Calculations on ZrNbNiP in P21/m with LDA yield an average DOS within approximately ±0.2 eV of the Fermi level of 0.803 states/eV per atom. With r2SCAN, we obtain for the (0001) surface plane of Ni₃Ta in R3̄m (d_slab = 19.2 Å) an average DOS within approximately ±0.2 eV of the Fermi level of 0.391 states/eV per atom. Calculations on the (110) surface plane of NTiW in I4₁md (d_slab = 7.4 Å) with HSE06 yield an average DOS within approximately ±0.2 eV of the Fermi level of 0.471 states/eV per atom. With r2SCAN, we obtain for the (112̄0) surface plane of CrMoN₄Ti₂ in P3m1 (d_slab = 7.0 Å) (remark: doubtful: the average over energy may be far from the value at the Fermi level itself, and can even change the other way) an average DOS within approximately ±0.2 eV of the Fermi level of 0.559 states/eV per atom. Calculations on the (101̄0) surface plane of Cu₃Ni₃Ti₂ in R32 (d_slab = 9.8 Å) with SOGGA yield an average DOS within approximately ±0.2 eV of the Fermi level of 0.687 states/eV per atom. With r2SCAN, we obtain for the (112̄0) surface plane of As₂BaHf in R3̄m (d_slab = 10.0 Å) an average DOS within approximately ±0.2 eV of the Fermi level of 0.151 states/eV per atom. Calculations on a film with its surfaces parallel to the (101̄0) planes of Ag₆CaSr₂ (approximately 7 Å in thickness, {11-20}-oriented in the parent hexagonal frame, copper in place of the outermost silver) with LDA (remark: doubtful) yield an average DOS within approximately ±0.2 eV of the Fermi level of 0.346 states/eV per atom. Calculations on PtPd3Au2 in P4/mmm with r²SCAN+SOC yield an average DOS within approximately ±0.2 eV of the Fermi level of 1.073 states/eV per atom. Calculations on the (100) surface plane of Pd₇V₅ in C2/m (d_slab = 4.1 Å) with r2SCAN (remark: doubtful: the cells may be in different spin or electronic states, so their differences needn't come from the stated change) yield an average DOS within approximately ±0.2 eV of the Fermi level of 0.800 states/eV per atom. Calculations on the (110) surface of Y2SiSe in I41/amd (8.1 Å film) with HSE06 (remark: doubtful) yield an average DOS within approximately ±0.2 eV of the Fermi level of 0.177 states/eV per atom. With HLE17, we obtain for the (001) surface plane of O₄Sr₂Tc in I4/mmm (d_slab = 19.2 Å) an average DOS within approximately ±0.2 eV of the Fermi level of 0.379 states/eV per atom. Calculations on the (110) surface plane of Al₄MnPd₃ in P4/mmm (d_slab = 8.4 Å) with HSE06 yield an average DOS within approximately ±0.2 eV of the Fermi level of 0.319 states/eV per atom, a spin polarization near EF of -11.37 % and a maximum spin magnetic moment on a single atom of 3.888 μ_B.